Simulation summary

r2SCAN gives Na substituting for Zr in Ti4Zr2C5 (C2/m) (1 in 6) a density of states within about 0.4 eV of the Fermi level of 0.366 states/eV per atom.
HSE06 gives orthorhombic ordered Mg3PdAl0.5Ga0.5 (Pmm2) a density of states within about 0.4 eV of the Fermi level of 0.311 states/eV per atom.
LDA predicts that neutral antisite Fe on the Ge sublattice in trigonal Hf6FeGe2 (P31m) (27-atom cell) has a density of states within about 0.4 eV of the Fermi level of 1.010 states/eV per atom.
r²SCAN+SOC predicts that monoclinic Zr4NbCN4 (Cm) has a density of states within about 0.4 eV of the Fermi level of 0.344 states/eV per atom.